DFT results

According to PBEsol, BeCd4SeTe4 in Imm2 (remark: doubtful) has a mean electronic relative permittivity of 8.600 and a long-wavelength refractive index (mean over directions) of 2.933.
According to WC, intermetallic BaPtZn3 in I4mm has a density of states within about 0.2 eV of the Fermi level of 0.488 states/eV per atom.
According to r²SCAN, intermetallic Ni3Ag3Sn2 in P-6m2 has a formation energy of 0.13 eV per atom.
According to evGW@r²SCAN, Mg2ZnO3 (magnesium zinc oxide) in P-6m2 (-1% biaxial strain parallel to (0001)) has a calculated band gap of 5.11 eV.